DFT results

PET-OMAD-S (machine-learned potential) run on MoPd9Ag2 in P4/mmm, magnesium incorporated on the silver sublattice, 1 in 4 finished: ΔE_sub = -1.84 eV
DFT (r2SCAN) run on ScIn2Al3N6 in Cm, germanium incorporated on the aluminum sublattice (site 2 of 3), 1 in 9 finished: ΔE_sub = 3.91 eV
r2SCAN+rVV10 run on TiCu2Al in Fm-3m, Hg substituting for Al, 1 in 8 (remark: doubtful: it includes the strain energy of another functional's geometry) finished: ΔE_sub = 1.03 eV
vdW-DF-cx run on TaNb2AlB8 in P6/mmm, carbon incorporated on the boron sublattice (site 2 of 2), 1 in 32 (remark: doubtful: it includes the strain energy of another functional's geometry) finished: ΔE_sub = 1.84 eV
PET-OMat-S (machine-learned potential) run on Ta2PdSe6 in C2/m, Bi substituting for Se (site 2 of 3), 1 in 18 (remark: doubtful: it includes the strain energy of another functional's geometry) finished: ΔE_sub = 1.69 eV
hybrid DFT (HSE06) run on ilmenite-type zinc metasilicate in R-3, selenium incorporated on the zinc sublattice, 1 in 8 (remark: doubtful: it includes the strain energy of another functional's geometry) finished: ΔE_sub = 6.12 eV
DFT-PBEsol run on MgAg2SiSSe3 in Cm, Cl substituting for Se (site 1 of 2), 1 in 12 finished: ΔE_sub = 0.40 eV
DFT (r2SCAN) run on In6AlP3As4 in Cm, tin incorporated on the arsenic sublattice (site 4 of 4), 1 in 12 finished: ΔE_sub = 0.64 eV
hybrid DFT (HSE06) run on CuSn2As3 in Cc, S substituting for As (site 2 of 3), 1 in 18 (remark: doubtful: it includes the strain energy of another functional's geometry) finished: ΔE_sub = 0.34 eV
r2SCAN+D3(BJ) run on Zr6AuSn in Pm-3, Ga substituting for Sn, 1 in 4 finished: ΔE_sub = 0.33 eV
DFT (r2SCAN) run on indium monosulfide (InS) in Pnnm, zinc incorporated on the sulfur sublattice, 1 in 16 finished: ΔE_sub = 3.80 eV
SevenNet-0 (machine-learned potential) run on Ti2PBi in P63/mmc, sulfur incorporated on the phosphorus sublattice, 1 in 8 finished: ΔE_sub = -0.49 eV